Q: What does r2SCAN give for an O atom (bonded to 1 In, 1 Ga and 1 Zn; 3.28 Å from the defect) at an O vacancy holding one H (charge +1; as H on metal; the missing O was bonded to 3 In and 1 Ga; nearest metals Ga at 1.9 Å, In at 2.3 Å, In at 2.4 Å, In at 2.5 Å and In at 3.0 Å) in low-density a-InGaZnO4 model with ρ = 5.53 g·cm⁻³ (remark: such values missed their lab check; a learned potential made the glass)?
A: The quadrupole coupling C_Q of ¹⁷O is 4.08 MHz and the field-gradient asymmetry η is 0.56.